First-principles data

r2SCAN+D3(BJ) gives Bi2OS2 (space group P4/nmm) a m_h* (harmonic average over directions) of 0.178 m_0, a G_Hill of 30.73 GPa, a Young's modulus (Voigt–Reuss–Hill average) of 80.61 GPa, a stiffness matrix element C11 of 147.6 GPa and a stiffness matrix element C12 of 78.31 GPa.
rev-vdW-DF2 predicts that ScGe₂SbTe₅ (space group #156) has a m_h* (harmonic average over directions) of 0.129 m_0.
MS0 predicts that MgAgAlSe₃ (space group #8) (-1% uniaxial deformation along [010]) has a m_h* (harmonic average over directions) of 0.959 m_0.
DFT-PBEsol gives Li₅SbO₅ (space group #12) (remark: doubtful) a m_h* (harmonic average over directions) of 1.395 m_0.